Computed values

1. TaAgAu2 [P4/mmm]: r2SCAN EFG tensor eigenvalue Vzz for Ta 11.4 ×10²¹ V/m², (Vxx − Vyy)/Vzz at the Ta site 0.00, modulus of the tantalum nuclear quadrupole coupling e²Qq/h 875 MHz, highest Ta NQR frequency 188 MHz, EFG tensor eigenvalue Vzz for Ag 1.92 ×10²¹ V/m², (Vxx − Vyy)/Vzz at the Ag site 0.00
2. AgZnCoF6 [Cc]: r2SCAN+U conduction-band effective mass 37.00 m_0
3. Rh2SiAs [Pmc21]: r2SCAN ΔHf -0.71 eV atom⁻¹
4. Nb6VPt [Pm-3]: r2SCAN ΔHf -0.24 eV atom⁻¹